crystal, symmetry, case, method, remark, result
high-temperature hexagonal barium aluminum oxide, -, uniaxial strain ∥ [0001]: -1.2%, r²SCAN, -, "energy relative to the unstrained cell 1.502 meV/atom; uniaxial stress, positive in tension -2.472 GPa"
M-type lutetium orthotantalate, -, "(001) biaxial strain, ε = +1%", PET-OMat-S (machine-learned potential), -, "energy relative to the unstrained cell 1.752 meV/atom; mean in-plane stress, positive in tension 2.312 GPa"
GaNa3I4, #139, uniaxial strain ∥ [110]: -3%, PET-OMat-S (machine-learned potential), -, "energy relative to the unstrained cell 1.895 meV/atom; uniaxial stress, positive in tension -0.568 GPa"
CsKAu2Cl8, C2, +3% shear strain between [010] and [001], PBEsol, -, energy relative to the unstrained cell 0.537 meV/atom; shear stress 0.196 GPa
Al2In4NAs5, #156, "-3% (0001) biaxial strain, out-of-plane dimension fixed", PBEsol, -, "energy relative to the unstrained cell 22.08 meV/atom; mean in-plane stress, positive in tension -5.119 GPa"
Cu2BaO2, #141, "(001) biaxial strain, ε = +1%", CHGNet 0.3.0 (machine-learned potential), -, "energy relative to the unstrained cell 0.886 meV/atom; mean in-plane stress, positive in tension 0.791 GPa"
Cu2Ni5Ti, #139, "+1.6% (001) biaxial strain, out-of-plane dimension fixed", r²SCAN+rVV10, -, "energy relative to the unstrained cell 7.385 meV/atom; mean in-plane stress, positive in tension 6.460 GPa"
Ir4LaCaAs4, #123, "+4.5% (001) biaxial strain, out-of-plane dimension fixed", PET-MAD-S 1.6 (machine-learned potential), -, "energy relative to the unstrained cell 68.40 meV/atom; mean in-plane stress, positive in tension 11.46 GPa"
Al3Co6MoHf2, #123, "+3.6% (001) biaxial strain, out-of-plane dimension fixed", PBEsol, doubtful, energy relative to the unstrained cell 38.30 meV/atom
Ni9Y2Mg, #160, "(10-10) biaxial strain, ε = +0.75%", r²SCAN, doubtful, "energy relative to the unstrained cell 1.151 meV/atom; mean in-plane stress, positive in tension 1.789 GPa"
TaTiMn4B2, Amm2, +2.4% uniaxial strain along [100], CHGNet 0.3.0 (machine-learned potential), doubtful: it relaxed to a cell whose proportions differ from the given one's by over 8%, "energy relative to the unstrained cell 2.885 meV/atom; uniaxial stress, positive in tension 3.675 GPa"
r-boron nitride, -, sheared by +1.5% between the [1-100] and [11-20] axes, rVV10, -, energy relative to the unstrained cell 2.167 meV/atom; shear stress 5.135 GPa
ordered Ta0.5Nb0.5N, #164, "+1.5% (11-20) biaxial strain, out-of-plane dimension fixed", PET-OMat-S (machine-learned potential), -, "energy relative to the unstrained cell 11.57 meV/atom; mean in-plane stress, positive in tension 10.78 GPa"
MoW2Se4Te2, #156, "(0001) biaxial strain, ε = +1.5%", rev-vdW-DF2, -, "energy relative to the unstrained cell 5.805 meV/atom; mean in-plane stress, positive in tension 2.735 GPa"
A15 AlMo3, #223, "+2% [111] uniaxial strain, lateral dimensions fixed", MACE-MPA-0 (machine-learned potential), -, "energy relative to the unstrained cell 6.490 meV/atom; uniaxial stress, positive in tension 6.570 GPa"
FeLaMg2Ba, #123, "(001) biaxial strain, ε = -2%", MACE-MPA-0 (machine-learned potential), -, "energy relative to the unstrained cell 5.011 meV/atom; mean in-plane stress, positive in tension -1.431 GPa"